First-principles data

formula  system  theory  remark  hafnium-177 hyperfine interaction tensor eigenvalue closest to zero [MHz]  intermediate-magnitude principal value of the ¹⁷⁷Hf hyperfine tensor [MHz]  ¹⁷⁷Hf HFC principal value Aii (greatest in magnitude) [MHz]
m-HfO2  sulfur-for-oxygen substitution (SO), charge -1, spin 1/2, on the O site with 3 Hf at a mean 2.08 Å, about C1 symmetry, nucleus: Hf with 7 O at 2.05 to 2.24 Å, 3.49 Å from the atom with the most spin  HSE06 hybrid DFT  hardly checked against measurements for such a metal; the orbital term is left out, and may be large; the isotropic part lacks core polarization  6.38  7.19  7.64